Computed values

| Formula | Symmetry | System | Theory | Remark | Result | experiment |
|---|---|---|---|---|---|---|
| AlGaIn2N4 | Imm2 | - | TPSSh | - | calculated smallest direct gap 1.260 eV | - |
| Pd5AgCu3 | I-4m2 | - | r²SCAN | - | volume 16.1 Å³/atom | - |
| In4Mn2Sc | I4/mmm | - | GGA-PBEsol | - | lowest optical phonon at the zone centre (negative if imaginary) 56.75 cm⁻¹ | - |
| MoTa4Si3C8 | P3m1 | - | GGA-PBEsol | - | lattice constant a 3.207 Å; lattice constant c 22.33 Å; density 8.348 g/cm³; mean distance to the nearest neighbour 1.977 Å | - |
| CuSc6TeSe | P-62m | - | rMS-RPBEl | doubtful: it includes the strain energy of another functional's geometry | energy of formation -0.67 eV/atom | - |
| Pd3Co5 | R3m | no spin | r²SCAN | - | density of states within about 0.2 eV of the Fermi level 2.305 states/eV per atom; energy relative to the ferromagnetic start 699.0 meV per Co atom | - |
| Ni4CoMn | Pmmm | - | MEAM (force field) | - | bulk modulus 189 GPa | - |
| Al2PAs | R3m | -2.4% biaxial strain in the (10-10) plane, other dimensions held | PET-OMAD-S (machine-learned potential) | - | energy relative to the unstrained cell 15.12 meV/atom; mean in-plane stress, positive in tension -4.822 GPa | - |
| C26H26S2 | P-1 | at 2 GPa | HSE06+D3(BJ) | doubtful: the cell isn't fully relaxed | calculated smallest direct gap 3.006 eV; hole mass (harmonic mean over directions) 1.450 m_e | - |
| YAsTe | Pnma | - | LAK | - | volume 26.9 Å³/atom | - |
| CuUC2 | P4/nmm | - | GGA-PBEsol | - | net moment 0.18 μB/atom | - |
| chromium monosilicide (CrSi) | Pm-3m | - | GGA-PBEsol | - | calculated band gap 0.00 eV | CrSi (P213): band gap 0 eV (metallic, no gap) |
| SnYLa2Sb | Pmc2_1 | - | r²SCAN | - | density of states within about 0.2 eV of the Fermi level 0.232 states/eV per atom | - |
| CoPd4Ni2Cu | P4mm | +2% biaxial strain in the (001) plane, other dimensions held | HSE | doubtful: it relaxed to a cell whose proportions differ from the given one's by over 8% | net moment 0.71 μB/atom | - |
| InB3P3As | Cm | at 4 GPa | r²SCAN | - | lattice constant a 12.88 Å; lattice constant b 3.402 Å; lattice constant c 6.058 Å; density 4.388 g/cm³; mean distance to the nearest neighbour 2.051 Å; shortest distance from B to its first shell of neighbours 1.940 Å | - |
| BaCa2Al2Ga2 | R-3m | - | PET-OMat-S (machine-learned potential) | without LO-TO splitting | top optical phonon 273 cm-1 | - |
| Al5Rh | P4/mmm | - | r²SCAN | - | density of states within about 0.2 eV of the Fermi level 0.312 states/eV per atom; shear modulus (Hill average) 49.10 GPa; Young's modulus (Hill average) 128.8 GPa; elastic constant C11 187.2 GPa; elastic constant C12 91.22 GPa; elastic constant C13 83.17 GPa | - |
| AlNiIrMn | Pmmm | - | r²SCAN | doubtful: it relaxed to a cell whose proportions differ from the given one's by over 8% | energy of formation -0.65 eV/atom | - |
| C6H12O6Re2S2 | P-1 | - | HSE | doubtful | hole mass (harmonic mean over directions) 4.094 m_e | - |
| AuLiTi | I4mm | - | DFT-LDA | not the ground state; doubtful: it includes the strain energy of another functional's geometry | energy of formation -0.22 eV/atom | - |
| Hg2Cd3S3Se2 | R3m | - | GGA-PBEsol | - | volume 26.4 Å³/atom | - |
| NpRu2 | Fd-3m | - | HSE | doubtful | density of states within about 0.2 eV of the Fermi level 0.503 states/eV per atom; spin polarisation near the Fermi level 43.85 %; largest spin moment on one atom 3.880 μB | - |
| Nb2Ir2GaBi | I-42d | - | HSE | - | elastic constant C33 271.0 GPa; elastic constant C44 81.07 GPa; Poisson's ratio (Hill average) 0.322; longitudinal speed of sound in a polycrystal 4.840 km/s; transverse speed of sound in a polycrystal 2.482 km/s; elastic Debye temperature 308.7 K | - |
| SnMgCs2Se4 | I-42m | - | PET-MAD-S 1.6 (machine-learned potential) | - | energy of formation -1.18 eV/atom | - |